Formula	Symmetry	Case	Theory	Remark	Magnetization M [μ_B/atom]
Fe₂NF₂Cl	Pmmm, No. 47	-	PBEsol	not the ground state	0.70
Ba₂CoTaO₆	P4/mmm, No. 123	-	PBE	-	0.30
Pb₄MnS₂Te₃	C2/m, No. 12	+1% biaxial strain in the (001) plane	PBE	-	0.50
Cr2SeTe	P-3m1	-	HSE06	-	2.00